DFT (r2SCAN) predicts that Al5V5O20·H2O in P1 has a bulk modulus of 14 GPa.